DFT results

r²SCAN run on Sr2Ir4GaSi3 (P-4m2) finished: abs(C_Q) for Ga = 7.17 MHz, highest Ga NQR frequency = 3.59 MHz